Relaxed structures from a DFT study of N on O's site near the interface of Al2O3 on GaN(0001)

They can include metastable forms and reference structures, such as a clean host or a free molecule. Learned potentials proposed many of the starting structures, and made any amorphous part.

A periodic cell (Al104Ga150H8N151O157, charge -1), relaxed in HSE06:
570
Lattice="11.037 11.47 0 -11.92 11.47 0 -0.3313 -0.3754 23.6772" pbc="T T T"
N -3.617 5.498 0.045
N 0.791 10.091 0.043
N 2.529 4.009 0.081
N -0.521 4.786 0.129
N -3.183 13.923 0.125
N 8.299 13.929 0.122
N 2.079 15.48 0.081
N -0.971 16.263 0.125
N -4.073 16.943 0.108
N 0.368 21.567 0.056
N 0.339 1.69 0.202
N 4.752 6.268 0.171
N -4.515 8.555 0.156
N 6.948 8.576 0.194
N -7.571 9.368 0.191
N 3.901 9.37 0.191
N -5.38 11.642 0.245
N 6.093 11.651 0.247
N -0.11 13.163 0.201
N 4.308 17.739 0.175
N 1.685 7.065 0.26
N -1.433 7.832 0.294
N -2.324 10.889 0.286
N 9.159 10.893 0.287
N 1.251 18.537 0.268
N -1.839 19.318 0.324
Ga -8.929 10.633 0.75
Ga 2.545 10.629 0.743
Ga -6.759 12.956 0.68
Ga 4.716 12.957 0.674
Ga -9.758 13.668 0.703
Ga 1.712 13.67 0.703
Ga -4.569 15.205 0.699
Ga 6.911 15.208 0.675
Ga -1.002 3.008 0.774
Ga 1.23 5.245 0.802
Ga -1.901 6.003 0.803
Ga -4.922 6.751 0.773
Ga 3.49 7.575 0.816
Ga 0.344 8.359 0.835
Ga -5.809 9.83 0.83
Ga 5.665 9.834 0.841
Ga -0.514 11.343 0.8
Ga -1.452 14.493 0.77
Ga -7.6 15.945 0.751
Ga 3.864 15.943 0.752
Ga 0.773 16.722 0.8
Ga -2.356 17.494 0.788
Ga -5.351 18.23 0.768
Ga 3.041 19.047 0.823
Ga -0.953 22.804 0.8
Ga -2.793 9.085 0.885
Ga 8.688 9.074 0.874
Ga -3.619 12.203 0.857
Ga 7.86 12.195 0.853
Ga -0.087 19.836 0.851
N 2.114 2.206 2.677
N -0.976 2.976 2.727
N 4.307 4.494 2.719
N 1.228 5.266 2.746
N -4.947 6.789 2.735
N 6.528 6.793 2.744
N -8.933 10.628 2.717
N 2.538 10.627 2.711
N -0.525 11.378 2.744
N -6.735 12.913 2.674
N 4.741 12.919 2.668
N 1.67 13.676 2.676
N -1.419 14.447 2.727
N -4.526 15.19 2.703
N 6.954 15.202 2.678
N 3.864 15.965 2.716
N 0.787 16.737 2.748
N -0.964 22.849 2.747
N -1.865 6.017 2.755
N 3.437 7.567 2.758
N 0.353 8.334 2.771
N -2.754 9.092 2.809
N 8.725 9.096 2.812
N -5.828 9.856 2.768
N 5.641 9.865 2.781
N -3.63 12.161 2.786
N 7.847 12.166 2.783
N -2.305 17.491 2.759
N 3 19.037 2.762
N -0.076 19.808 2.79
Ga -8.487 12.41 3.347
Ga 2.99 12.41 3.342
Ga -6.282 14.687 3.34
Ga 5.197 14.69 3.332
Ga 0.355 1.7 3.359
Ga 2.551 3.98 3.361
Ga -0.535 4.752 3.387
Ga -3.637 5.501 3.36
Ga 4.766 6.278 3.358
Ga 1.676 7.047 3.393
Ga -1.419 7.805 3.39
Ga -4.521 8.57 3.406
Ga 6.958 8.573 3.4
Ga -7.608 9.36 3.375
Ga 3.867 9.361 3.375
Ga 0.795 10.116 3.402
Ga -2.298 10.885 3.4
Ga 9.18 10.884 3.396
Ga -5.411 11.658 3.37
Ga 6.066 11.661 3.37
Ga -0.09 13.174 3.358
Ga -3.192 13.955 3.378
Ga 8.285 13.957 3.37
Ga 2.105 15.451 3.36
Ga -0.982 16.228 3.385
Ga -4.078 16.973 3.353
Ga 4.322 17.746 3.359
Ga 1.234 18.516 3.398
Ga -1.86 19.277 3.385
Ga 0.358 21.588 3.408
N 0.349 1.695 5.32
N 2.539 3.985 5.322
N -0.535 4.75 5.342
N -3.629 5.518 5.314
N 4.758 6.291 5.316
N 1.664 7.043 5.343
N -1.415 7.808 5.342
N -4.51 8.588 5.35
N 6.967 8.591 5.35
N -7.61 9.357 5.328
N 3.864 9.358 5.328
N 0.784 10.107 5.347
N -2.292 10.88 5.349
N 9.186 10.884 5.349
N -5.401 11.652 5.322
N 6.077 11.656 5.322
N -8.496 12.408 5.308
N 2.983 12.408 5.304
N -0.093 13.163 5.319
N -3.177 13.938 5.336
N 8.299 13.943 5.329
N -6.279 14.694 5.303
N 5.202 14.697 5.296
N 2.099 15.454 5.322
N -0.975 16.219 5.344
N -4.07 16.987 5.315
N 4.32 17.761 5.314
N 1.226 18.511 5.349
N -1.855 19.279 5.343
N 0.345 21.579 5.353
Ga 4.314 4.502 5.927
Ga 6.532 6.796 5.945
Ga 4.745 12.92 5.948
Ga -4.513 15.21 5.949
Ga 3.873 15.971 5.926
Ga -0.087 -0.082 5.992
Ga 2.104 2.202 5.974
Ga -0.969 2.964 5.977
Ga 1.226 5.261 5.987
Ga -1.867 6.024 5.965
Ga -4.947 6.795 5.951
Ga -8.045 7.567 5.954
Ga 3.433 7.567 5.952
Ga 0.346 8.322 5.986
Ga -2.732 9.091 5.974
Ga 8.747 9.092 5.97
Ga -5.843 9.87 5.96
Ga 5.635 9.871 5.955
Ga -8.933 10.63 5.976
Ga 2.545 10.631 5.974
Ga -0.528 11.387 5.992
Ga -3.63 12.151 5.964
Ga 7.849 12.152 5.96
Ga -6.733 12.918 5.95
Ga 1.663 13.672 5.973
Ga -1.409 14.435 5.979
Ga 6.965 15.209 5.951
Ga 0.783 16.73 5.988
Ga -2.309 17.496 5.962
Ga -0.096 19.792 5.985
N 2.096 2.201 7.937
N -0.959 2.953 7.939
N -4.065 3.742 7.901
N 4.312 4.512 7.872
N -1.87 6.022 7.917
N -4.937 6.814 7.896
N 6.541 6.815 7.893
N -8.05 7.574 7.904
N 3.426 7.574 7.902
N 0.347 8.313 7.941
N -2.713 9.091 7.925
N -5.846 9.881 7.907
N 5.631 9.883 7.904
N -8.945 10.629 7.926
N 2.532 10.631 7.924
N -11.993 11.376 7.95
N -0.515 11.376 7.949
N -3.626 12.139 7.917
N 7.852 12.142 7.915
N -6.745 12.92 7.898
N 4.733 12.923 7.896
N 1.655 13.671 7.936
N -1.399 14.423 7.941
N -4.506 15.211 7.901
N 3.871 15.983 7.871
N -2.311 17.492 7.916
N -0.093 19.783 7.941
N -3.154 20.562 7.923
N 1.217 5.261 7.96
N 0.776 16.73 7.961
Ga -2.741 2.454 8.536
Ga 2.571 3.98 8.541
Ga -6.709 6.3 8.489
Ga 4.77 6.301 8.486
Ga -4.5 8.617 8.515
Ga 6.978 8.618 8.51
Ga -7.614 9.364 8.539
Ga 3.864 9.366 8.535
Ga -3.182 13.925 8.535
Ga -6.286 14.706 8.5
Ga 5.193 14.706 8.502
Ga 2.129 15.45 8.543
Ga 0.349 1.67 8.627
Ga -0.573 4.749 8.577
Ga -3.635 5.529 8.556
Ga 1.677 7.056 8.574
Ga -1.412 7.788 8.584
Ga -10.688 10.083 8.611
Ga 0.791 10.084 8.612
Ga -2.283 10.88 8.576
Ga 9.195 10.88 8.575
Ga -5.408 11.673 8.554
Ga 6.071 11.673 8.55
Ga -8.498 12.402 8.582
Ga 2.981 12.403 8.582
Ga -0.092 13.14 8.628
Ga -1.015 16.22 8.578
Ga -4.076 17 8.553
Ga 1.236 18.526 8.574
Ga -1.854 19.259 8.581
N -6.694 6.32 10.413
N 4.784 6.321 10.409
N -4.488 8.67 10.447
N 6.99 8.671 10.442
N -6.29 14.727 10.425
N 5.19 14.728 10.428
N -2.737 2.46 10.472
N 2.6 3.978 10.503
N -3.663 5.535 10.519
N -1.408 7.754 10.538
N -7.624 9.377 10.479
N 3.853 9.379 10.476
N -2.259 10.887 10.524
N 9.219 10.888 10.523
N -5.432 11.72 10.501
N 6.047 11.721 10.498
N -8.522 12.397 10.536
N 2.957 12.399 10.538
N -3.178 13.928 10.471
N 2.159 15.449 10.504
N -4.105 17.006 10.516
N -1.849 19.224 10.536
N 0.344 1.637 10.624
N -0.603 4.746 10.552
N 1.699 7.03 10.558
N -10.675 10.019 10.576
N 0.804 10.019 10.577
N -0.095 13.107 10.626
N -1.044 16.216 10.552
N 1.258 18.5 10.558
Ga -4.087 3.721 11.047
Ga 1.224 5.218 11.003
Ga -4.529 15.191 11.042
Ga 0.782 16.689 11.004
Ga -1.004 2.931 11.141
Ga 4.378 4.558 11.067
Ga -4.964 6.874 11.069
Ga 6.514 6.875 11.065
Ga -7.987 7.588 11.082
Ga 3.493 7.59 11.078
Ga -2.703 9.111 11.09
Ga 8.775 9.11 11.087
Ga -5.847 9.925 11.061
Ga 5.632 9.925 11.057
Ga -1.445 14.402 11.14
Ga 3.935 16.028 11.071
Ga 2.122 2.216 11.198
Ga -8.94 10.614 11.205
Ga 2.54 10.615 11.206
Ga -3.638 12.147 11.164
Ga 7.841 12.146 11.163
Ga -6.773 12.993 11.161
Ga 4.708 12.993 11.161
Ga 1.682 13.687 11.204
Ga -1.944 6.023 11.272
Ga 0.34 8.237 11.252
Ga -11.987 11.27 11.294
Ga -0.508 11.271 11.294
Ga -2.386 17.494 11.271
Ga -0.102 19.707 11.251
H -3.597 12.109 12.703
H 7.88 12.114 12.703
O 1.091 5.032 12.834
O -4.886 7.394 12.831
O 6.592 7.398 12.826
O 0.655 16.506 12.835
O -7.588 7.51 12.882
O 3.889 7.516 12.877
O -2.397 8.965 12.919
O -6.149 9.999 12.876
O 5.33 10.003 12.871
O -7.128 13.406 12.932
O 4.361 13.404 12.933
O -4.609 14.837 12.862
O 6.873 14.845 12.869
O -7.158 16.247 12.915
O 4.318 16.245 12.921
O -2.839 20.436 12.915
O 1.836 2.46 13.037
O 1.397 13.936 13.043
O -1.086 3.008 13.078
O -2.441 6.139 13.134
O -0.242 10.709 13.091
O -8.922 10.833 13.089
O 2.556 10.838 13.092
O -1.527 14.474 13.075
O -2.883 17.612 13.13
O -0.685 22.18 13.09
O 0.228 7.852 13.161
O -0.211 19.323 13.159
Al -3.329 7.678 13.664
Al -6.322 14.772 13.739
Al 5.158 14.773 13.743
Al -3.772 19.149 13.661
Al 0.509 3.59 13.787
Al -6.178 8.387 13.804
Al 5.302 8.391 13.803
Al 0.063 15.067 13.79
Al -2.76 2.908 13.884
Al 4.037 6.082 13.905
Al 0.838 6.378 13.94
Al -7.318 10.894 13.942
Al 4.165 10.9 13.938
Al -3.204 14.372 13.878
Al 3.591 17.548 13.914
Al 0.395 17.85 13.943
Al -0.904 9.207 14.068
Al -1.348 20.673 14.07
Al -10.349 11.133 14.306
Al 1.131 11.134 14.31
Al -9.081 13.861 14.519
Al 2.391 13.87 14.531
O 2.436 6.201 14.747
O -3.263 12.8 14.745
O 8.214 12.804 14.745
O -0.287 5.234 14.829
O -4.507 8.626 14.849
O 6.972 8.63 14.843
O -0.729 16.698 14.823
O 1.992 17.672 14.756
Al -2.14 5.742 14.917
Al -2.585 17.215 14.916
O 5.091 6.872 15.043
O -7.223 9.421 14.974
O 4.256 9.429 14.969
O -6.386 11.94 15.006
O 5.092 11.946 15.007
O -7.801 15.045 14.991
O 3.679 15.048 15.002
O -6.388 6.868 15.052
O -1.841 7.628 15.103
O -2.27 19.102 15.096
O 0.423 0.78 15.18
O -2.511 4.028 15.176
O 0.701 9.62 15.232
O -2.033 10.252 15.211
O 9.445 10.256 15.206
O -8.871 12.208 15.208
O 2.605 12.216 15.216
O -0.019 12.251 15.177
O -5.261 14.441 15.208
O 6.216 14.45 15.217
O -2.955 15.498 15.16
O 0.268 21.092 15.23
O 1.358 3.139 15.348
Al -1.771 11.978 15.365
Al 9.707 11.98 15.366
O 0.909 14.613 15.355
Al -4.895 12.643 15.583
Al 6.585 12.643 15.583
O -4.398 17.417 15.647
O -3.952 5.948 15.666
Al -3.51 9.642 15.934
Al 7.972 9.64 15.935
Al -4.977 7.329 16.122
Al 6.506 7.331 16.119
Al -4.018 4.224 16.288
Al -4.462 15.693 16.277
Al 2.429 6.5 16.496
O -4.219 11.095 16.548
O 7.262 11.096 16.547
Al -7.417 12.31 16.496
Al 4.063 12.314 16.499
Al 1.976 17.965 16.506
Al 0.629 1.984 16.637
Al -0.151 5.084 16.633
Al 0.184 13.451 16.64
Al -0.606 16.542 16.63
Al -7.411 9.159 16.663
Al 4.071 9.166 16.659
Al -7.591 15.423 16.718
Al 3.9 15.427 16.73
O -1.15 1.474 16.823
O -8.896 8.221 16.839
O 2.589 8.224 16.829
O -1.588 12.927 16.83
O 0.746 6.533 16.864
Al 0.965 9.073 16.885
O -2.197 17.293 16.94
O 0.298 17.982 16.872
Al 0.526 20.569 16.89
O -1.745 5.828 16.956
Al -1.87 7.609 17.028
Al -2.294 19.081 17.031
O -3.515 8.28 17.079
O 7.973 8.273 17.066
O -5.769 12.904 17.196
O 5.715 12.91 17.194
O -6.155 8.054 17.349
O 5.317 8.052 17.333
O -8.113 13.828 17.28
O 3.376 13.834 17.292
O -6.014 15.978 17.343
O 3.214 5.21 17.399
O -0.725 8.902 17.438
O 5.478 15.984 17.372
O 2.785 16.684 17.407
O -1.163 20.396 17.429
O 0.018 3.576 17.506
O -7.499 10.755 17.457
O 3.977 10.759 17.459
O -0.436 15.039 17.513
O -3.405 15.282 17.739
O -2.969 3.825 17.769
Al -1.923 2.458 18.028
Al -2.364 13.927 18.022
Al -4.774 11.831 18.069
Al 6.708 11.835 18.068
O -10.421 12.871 18.124
O 1.066 12.864 18.117
O 1.532 9.847 18.466
O -9.924 9.861 18.468
Al -2.417 5.357 18.7
O -3.423 12.647 18.748
O 8.057 12.655 18.748
Al -2.876 16.832 18.696
O -1.79 7.209 18.997
Al -8.615 13.795 18.976
Al 2.849 13.793 18.978
O -2.201 18.693 18.958
Al -6.415 7.684 19.067
Al 5.059 7.688 19.055
Al -1.204 9.32 19.118
Al -1.662 20.776 19.124
O -5.574 10.794 19.245
Al 1.088 11.447 19.202
Al -10.396 11.451 19.208
Al -6.041 16.101 19.174
Al 5.445 16.11 19.201
O 5.899 10.833 19.258
O -0.637 11.032 19.313
O -1.079 22.497 19.307
Al 0.314 3.472 19.382
O 2.138 3.681 19.357
O -0.771 4.961 19.447
Al 2.927 5.326 19.382
O -6.834 6.015 19.414
O 4.64 6.013 19.4
O -7.74 8.818 19.422
O 3.726 8.821 19.408
O -2.797 10.118 19.373
O 8.673 10.134 19.384
Al -7.394 10.655 19.358
Al 4.09 10.656 19.363
Al -0.145 14.954 19.395
O 1.687 15.152 19.356
Al 2.482 16.795 19.377
O 1.233 18.119 19.446
O -0.919 2.206 19.497
O 1.661 6.646 19.453
O -1.362 13.672 19.494
O -1.233 16.436 19.46
O -8.529 12.075 19.597
O 2.941 12.072 19.599
O -4.408 16.63 19.643
O -3.945 5.199 19.708
Al 1.933 8.451 19.653
Al -2.063 11.983 19.691
Al 9.414 11.972 19.689
O -7.116 14.736 19.659
O 4.359 14.749 19.678
Al 1.487 19.923 19.652
Al -0.206 6.667 19.819
Al -0.646 18.144 19.83
O -4.993 8.104 19.945
O 6.455 8.156 19.907
Al -4.371 9.693 19.876
Al 7.095 9.721 19.903
O 0.101 8.502 20.083
O -0.331 19.978 20.066
O -10.34 11.196 21.138
O 1.132 11.187 21.137
O 0.541 3.635 21.311
O 3.055 5.145 21.303
O -7.507 10.623 21.323
O 3.964 10.622 21.323
O 0.084 15.1 21.312
O 2.605 16.606 21.304
O -2.605 12.104 21.419
O 8.878 12.109 21.42
O -5.202 13.521 21.363
O 6.292 13.59 21.356
O -9.449 8.66 21.471
O 2.035 8.654 21.471
O -6.117 16.214 21.533
O 5.359 16.254 21.536
O -2.514 3.86 21.592
O -0.707 6.317 21.558
O -4.239 9.757 21.644
O -8.514 13.758 21.552
O 2.955 13.756 21.551
Al -6.67 14.414 21.561
Al 4.791 14.422 21.562
O -2.966 15.317 21.588
Al -4.311 16.647 21.636
O -1.046 17.806 21.58
Al -3.879 5.128 21.655
O -3.464 6.921 21.73
O -6.657 7.646 21.749
O 4.829 7.645 21.745
O 7.212 9.801 21.662
Al -8.758 11.931 21.678
Al 2.715 11.925 21.678
N -3.876 18.382 21.71
O -1.453 9.263 21.751
Al 0.476 9.594 21.773
O -1.853 20.764 21.762
Al 0.024 21.073 21.778
Al 2.244 3.652 21.864
Al -0.869 4.519 21.923
Al 6.679 8.048 21.898
Al -4.853 8.07 21.894
Al -3.588 13.617 21.914
Al 7.905 13.605 21.912
Al 1.782 15.118 21.864
Al -1.328 16.017 21.912
Al 4.505 5.898 21.982
Al -7.826 9.009 22.012
Al 3.671 8.997 22.01
Al 4.031 17.37 21.991
Al -1.856 7.527 22.146
Al -2.716 10.48 22.144
Al 8.766 10.467 22.14
Al -2.293 18.98 22.149
H -0.018 1.291 22.861
H 1.354 6.717 22.919
H -5.675 11.244 22.903
H 5.808 11.224 22.906
H -0.466 12.771 22.86
H 0.889 18.191 22.928
N -8.824 11.985 23.657
N 2.646 11.987 23.656
N -6.661 14.33 23.669
N 4.813 14.341 23.657
